Formula & Symmetry & Case & Theory & Remark & Result \\
\hline
4H-SiC & P63mc & C on Si's site next to a vacancy of Si, on the hexagonal site of Si and the quasi-cubic site of Si, net spin 2 μB at charge -2 and 1 μB at charge -3 & hybrid DFT (HSE06) & the spin is unsure & mass-weighted structural difference ΔQ = (Σ m_i ΔR_i²)^½ between charge states -2 and -3 0.68 amu^½ Å; maximum atomic displacement between charge states -2 and -3 0.07 angstrom \\
clean (110) facet of NiAl & - & ordered monolayer of the phosphonic acid C12H27O3P (R-PO(OH)2 → RPO3H* + ½ H2, R = dodecyl), 3.46 molecules per nm², 2 per cell & rev-vdW-DF2 & this kind of calculation missed its lab check; such tilts were far too large & mean chain tilt from the substrate normal 50.5 ° \\
gas-phase reaction Rh(acac)(cod) + CH3CH2I → Rh(C2H5)(acac)(cod)I & - & acac: acetylacetonate, cod: 1,5-cyclooctadiene & ωB97X-D3(BJ) & - & C–I distance in the product (broken bond) 3.20 angstrom; C–I Mayer bond order in the product (broken bond) 0.00; length of the newly formed Rh–C bond in the product 2.04 angstrom; Mayer bond order of the product's new rhodium–carbon bond 0.98; length of the newly formed Rh–I bond in the product 2.63 angstrom; Mayer bond order of the product's new rhodium–iodine bond 0.98 \\
amorphous InGaZnO4 with 6.9 OH per nm² & - & C atom (in C12H33HfN4; bonded to 3 H and C; one of 4 alike) of reacted Hf(NEtMe)4 (turned into C12H33HfN4 (with H from the slab, on Ga and O)), coverage 0.43 per nm² & PBEsol ΔSCF on r²SCAN+rVV10 geometries & not checked against measurements; one small patch, and a learned potential made the glass; the surface is metastable, as it has a lower form; other products may be lower & C 1s core-level shift (CLS) relative to the C atom with 3 H and one C as nearest neighbors in the free Hf(NEtMe)4 molecule -0.42 eV \\
monoclinic ZrO2 & P21/c & Mg on Zr's site, charge 0, C1 symmetry, local vibrational mode: the only one, mainly a stretch of O-O & HSE06 at r²SCAN's lattice & its lab check passed, but had no case like this & harmonic vibrational wavenumber 943 cm⁻¹ \\
monoclinic HfO2 & P21/c & Lu on Hf's site next to a vacancy of O, on the O site with 3 Hf neighbours at a mean 2.08 Å, net spin 0 μB at charge +1 and 1 μB at charge 0, in a metastable form at charge 0 & r²SCAN + one-dimensional multiphonon theory with HSE06 coupling & the host also self-traps holes; other routes probably dominate; such values missed their lab check badly, and real capture can be far faster & σ_p(T = 300 K) for direct multiphonon capture of a hole at a defect of charge 0 6.2e-24 cm² \\
amorphous In-Ga oxide (In:Ga = 3:1) & - & 12 O atoms (those within 4 Å of the defect) at an O vacancy (charge 0; the missing O was bonded to 3 In; nearest metals In at 1.6 Å, In at 1.8 Å, In at 2.3 Å, Ga at 3.6 Å and In at 3.8 Å) & DFT (r2SCAN) & not checked against measurements; a learned potential made the glass & average initial-state O 1s BE shift vs. the same atoms in the defect-free cell 0.04 eV \\
CH3C(CH)NC* dissociation into CH3CCH* and CN* on the Ni/Si-terminated NiSi(111) surface & - & - & rev-vdW-DF2 & not checked against measurements; the surface itself rearranges & Δ_rE for separately adsorbed species -0.53 eV \\
non-crystalline In-Zn oxide of metal composition In:Zn = 1:3 & - & Zn atom (with a share of the trapped electrons; neighbours O at 1.98, 2.03 and 2.08 Å; nearest metal Zn at 2.86 Å; 4.31 Å from the defect) at interstitial H (charge -1; as a hydroxyl; nearest metals In at 2.4 Å, In at 2.5 Å, Zn at 2.6 Å, Zn at 2.8 Å and In at 3.0 Å) & DFT (r2SCAN) & a learned potential made the glass; it may ionize in a larger cell; metals trap two of the electrons, and in HSE06 such forms are almost never as stable as charge +1 & additional s electron count in the atom's sphere compared with its defect-free value 0.07 \\
a Ga dangling bond (backed by three N) with Mg in place of the Ga near the interface of SiO2 on the polar faces of Al0.25Ga0.75N & - & 0.6 Å into the Al0.25Ga0.75N from interface 1, the metal face, (0001), of Al0.25Ga0.75N against SiO2 & hybrid DFT (HSE06) & one site in one model; a metastable level; includes a wider rearrangement of the stack; a broken-symmetry spin state; its depth differs with its charge; this method missed its lab check & energy of the +2/+1 transition level relative to the valence-band edge of Al0.25Ga0.75N 0.02 eV \\
zincite (ZnO) & - & complex of the zinc vacancy and a silver-on-zinc substitution (VZn–AgZn), charge -2, spin 1/2, about Cs symmetry, nucleus: O with 3 Zn at 1.92 to 1.97 Å and 1 Ag at 2.07 Å, 2.07 Å from the atom with the most spin & PBEsol on HSE06 geometries & - & isotropic hyperfine interaction with the oxygen-17 nucleus -6.07 MHz; ¹⁷O anisotropic hfi parameter (A∥ − a)/2 -13.2 MHz; quadrupolar coupling constant χ of oxygen-17 -1.21 MHz; site spin magnetisation (Voronoi-cell integration) 0.082 electrons \\
sixth transition state in the aqueous cleavage of the Si-O bond of Si(NH2)2(OH)-OSiH3 (a cluster model of silicon oxynitride) by water (helped by NH3) & - & 3 further explicit waters, etchant at 1 mol/L, associative path; at this point: Si-O breaks & ωB97M-V/SMD//B3LYP-D4 & - & WBI of the Si–O bond to the leaving group 0.08; charge of the central Si in Knizia's intrinsic atomic orbital scheme 1.83 e; IAO charge on the leaving O -1.08 e \\
silicon (111) surface, initially bare with a (2×2) adatom and rest-atom structure, with 11.7 × 10¹⁴ F atoms/cm² adsorbed & - & reaction F(g) → F(surface), 1.53 nm² cell & HSE06//r²SCAN+rVV10 & r2SCAN+rVV10 missed its lab check on metals; a rebuilt layer, which a real surface needn't reach & average reaction energy from zero to this coverage -5.36 eV \\
bare Ru(0001) surface & - & band of the bend of CH bonded to two C, Pt and Ru (mixed with the C-C stretch of CH bonded to two C, Pt and Ru; the 2nd highest in wavenumber of 8 such; 2 modes per cell) at the reacting site after the step Pt(MeCp)Me3 → C9H15Pt* + H* (Pt(MeCp)Me3 dissociates at a C-H bond of the ring's methyl), 1.0 nm² cell & r²SCAN+rVV10 & such values missed their lab check in r2SCAN+rVV10; the product may have lower forms & intensity-weighted band center in the harmonic approximation 1316 cm⁻¹; harmonic band position after H → D exchange 1231 cm⁻¹ \\
rutile TiO2 & P42/mnm & copper-on-titanium substitution (CuTi), net spin 4 μB at charge +1 and 3 μB at charge 0 & HISS & the same atoms are lower as another defect; depends on the cell's size & mass-weighted structural difference ΔQ = (Σ m_i ΔR_i²)^½ between charge states +1 and 0 3.02 amu^½ Å; maximum atomic displacement between charge states +1 and 0 0.23 angstrom \\
ordered Hf0.5Zr0.5O2 & Pc & complex of a tantalum-on-hafnium substitution and a carbon-on-oxygen substitution (TaHf–CO), polar orthorhombic phase, Hf and Zr in alternate (001) planes, charge -3, on the O site with 2 Hf at 2.13 to 2.25 Å and 2 Zr at 2.13 to 2.26 Å, atom: Ta with 1 C at 1.98 Å and 5 O at 2.11 to 2.27 Å, part of the defect & HSE06 ΔSCF on r²SCAN geometries & such values missed their lab check, which had only other elements; the frozen core may make Ta's shifts 10 to 20% too large & Ta 4f BE shift referenced to the tantalum-on-hafnium defect with charge +1 -4.07 eV \\
amorphous Al2O3 with 7.2 F per nm² & - & ligand transfer F* + SiCl3(CH3) → Cl* + SiFCl2(CH3), which hands Cl to a top Al atom (originally bonded to 2 O and 2 F), 1.11 nm² cell & RPBE//r²SCAN+rVV10 & r2SCAN+rVV10 missed its lab check on barriers; a more strongly bound state lies off this path; one patch of a glass that a learned potential made; the barrier may be largely the molecule's release from another site; the surface is metastable, as it has a lower form & effective barrier including desorption, defined as the largest rise from any state to a later state 0.81 eV \\
gaseous BCl(PH3) & - & name: chloro(phosphine)boron & binary-encounter-Bethe (BEB) theory on G0W0 levels//ωB97X-D3(BJ) & this method missed its lab check; a ground state's spin is unsure & maximum total electron ionization cross section σ_max 10.7 Å² \\
Ge(100)-(2×1), with one H on each dimer atom, after replacing 4.7 H per nm² by Br & - & 1.28 nm² cell & HSE06//r²SCAN+rVV10 & r2SCAN+rVV10 missed its lab check on level shifts & valence band maximum of the slab's upper half relative to vacuum -6.20 eV; lowest empty level of the top half of the slab, measured from vacuum -4.45 eV \\
(101)-oriented alpha-cristobalite SiO2 with 4.9 Q3 Si-OH surface sites per nm² & - & band of the rock of CH2 bonded to C and N (mixed with the rock of CH3 bonded to C; the higher in wavenumber of 2 such; one mode per cell) at the reacting site after the step O-SiMe3* + SiH2(NEt2)2 → O-SiH2(NEt2)* + SiMe3(NEt2) (earlier: SiMe3(NMe2) binds at O-H and loses NMe2 as HNMe2), 1.6 nm² cell & rev-vdW-DF2 & not checked against measurements; the product may have lower forms & IR intensity per cell with the field normal to the surface 5.5 km/mol \\
CHF3 adsorbed on θ-TaN(0001), with a full layer of NH in the places of the next N & - & coverage 1.12 per nm², intact & rev-vdW-DF2 & not checked against measurements; an idealized termination & energy of adsorption, negative when adsorption is favorable -0.22 eV \\
gaseous TiCl3(dmp) & - & name: trichloro(3-dimethylaminopropyl)titanium & binary-encounter-Bethe (BEB) theory on G0W0 levels//ωB97X-D3(BJ) & not checked against measurements & total electron-impact ionization cross section at 70 eV 30.8 Å²; total electron-impact ionization cross section at 100 eV 29.8 Å²; total electron-impact ionization cross section at 200 eV 23.4 Å²; total electron-impact ionization cross section at 500 eV 13.6 Å²; total electron-impact ionization cross section at 1000 eV 8.21 Å² \\
molybdenum silicide MoSi2 & I4/mmm & iron-on-molybdenum substitution (FeMo) & RPBE on r²SCAN geometries & not checked against measurements; may not be converged with the cell's size & dissolution energy of Fe with elemental bulk Fe and Mo as reference states 1.35 eV \\
2H-phase MoTe2 (P63/mmc) with 1.56% Br-for-Te substitution (dopant concentration 4.1×10²⁰ cm⁻³) & - & bulk layered crystal, periodic array of neutral dopants, at the undoped r2SCAN+rVV10 lattice, site symmetry 3m, no spin-orbit coupling & r²SCAN on r²SCAN+rVV10 geometries & not checked against measurements & calculated undoped host band gap 0.878 eV \\
aqueous etching reaction in which HF acts with H3PO4 to split the Si–N bond of Si(NHSiH3)(OH)2-NHSiH3 (a model cluster for Si3N4) & - & 3 further explicit waters, etchant at 1 mol/L, its parts already together, associative path & ωB97M-V/SMD//B3LYP-D4 & this method missed its lab check & free energy of the pre-reaction complex with respect to the isolated reactants at 25 °C 16.4 kJ mol⁻¹; activation free energy ΔG‡ from the isolated reactants to TS1 at 25 °C (H transfer with formation of the Si-F bond) 38.5 kJ mol⁻¹; G_rel of the intermediate (adduct, 25 °C, separated reactants as reference) -7.4 kJ mol⁻¹; Gibbs free energy change ΔG on going from the separated reactants to the second TS (Si–N scission) at 25 °C -0.7 kJ mol⁻¹; Gibbs free energy of the product complex relative to the separated reactants at 25 °C -50.6 kJ mol⁻¹ \\
gas-phase dissociation Ti(OMe)4(NHMe2)⁺ (in loosely held pieces) → Ti(OMe)3(NHMe2)⁺ + OCH3 & - & - & ωB97M-V//ωB97X-D3(BJ) & not checked against measurements; DFT may falsely share the charge between the ion's pieces & dissociation energy D_0 1.10 eV \\
ZrSiO4 & I41/amd & tantalum-on-zirconium substitution (TaZr) & DD-RSH-CAM & - & nearest-neighbour Ta–O distance, charge state +1 2.05 angstrom; magnitude of the Ta displacement from its lattice site for defect charge +1 0.00 angstrom; nearest-neighbour Ta–O distance, charge state 0 2.14 angstrom; magnitude of the Ta displacement from its lattice site for defect charge 0 0.00 angstrom; nearest-neighbour Ta–O distance, charge state -1 2.13 angstrom; magnitude of the Ta displacement from its lattice site for defect charge -1 0.19 angstrom \\
In-Ga-Zn oxide (amorphous, 1:3:2 metal atomic ratio) & - & Zn atom (neighbours O at 1.95, 1.99 and 2.19 Å; H at 1.57 Å; nearest metal Ga at 2.84 Å; 1.57 Å from the defect) at an O vacancy holding one H (charge -1; as H on metal; the missing O was bonded to 2 Ga and 1 Zn; nearest metals Ga at 1.5 Å, Ga at 1.6 Å, Zn at 2.0 Å, Ga at 3.5 Å and Zn at 3.5 Å) & LAK ΔSCF on r²SCAN geometries & not checked against measurements; a learned potential made the glass; metals trap two of the electrons, and in HSE06 such forms are almost never as stable as charge +1; without the cell's charged background, about 0.2 eV higher per unit of positive charge & Zn 2p core-level shift (CLS) from the mean Zn binding energy in the pristine film -0.07 eV \\
clean (111) face of In2O3 in the bixbyite structure & - & etch step *InCl2 + HCl(g) → *InCl2-Cl + H (on 1 O) (HCl splitting its H-Cl bond; once the site has reacted with 2 HCl), 1.78 nm² cell & r²SCAN+rVV10 & not checked against measurements; other bonds change too; the product isn't quite the equation's; the reference surface relaxed to a lower form & ΔE‡_rev 0.81 eV \\
pristine Ti(0001) & - & ordered monolayer of the carboxylic acid C13H26O2 (R-COOH → RCOO* + ½ H2, R = dodecyl), 5.39 molecules per nm², 2 per cell & optB88-vdW on rev-vdW-DF2 geometries & this kind of calculation missed its lab check; r2SCAN+rVV10's magnetism here may be an artefact; such changes were mostly too negative; noisy by about 0.05 eV; a carboxylate has bent over, and binds through its carbon too; without spin, though the layer may be magnetic & work function change upon coating -1.35 eV \\
copper iodide CuI & F-43m & in tension along [100], other stresses relaxed & DFT (r2SCAN) & past the first instability in r2SCAN & transverse strain ε_⊥ orthogonal to [010] and the load under an applied tensile strain of 30% -8.4 %; transverse strain ε_⊥ orthogonal to [010] and the load under an applied tensile strain of 32.5% -8.7 %; transverse strain ε_⊥ orthogonal to [010] and the load under an applied tensile strain of 35% -9.0 %; transverse strain ε_⊥ orthogonal to [010] and the load under an applied tensile strain of 37.5% -9.3 %; transverse strain ε_⊥ orthogonal to [010] and the load under an applied tensile strain of 40% -9.5 %; transverse strain ε_⊥ orthogonal to [010] and the load under an applied tensile strain of 42.5% -9.7 % \\
bare Ir(111) surface & - & reaction WF6 → WF5* + F* (dissociative adsorption), 1.02 nm² cell & r²SCAN+rVV10 & - & zero-point vibrational contribution to ΔE_ads in the pre-reaction state 0.00 eV; ΔZPE of reaction (separated reactants → product) -0.02 eV \\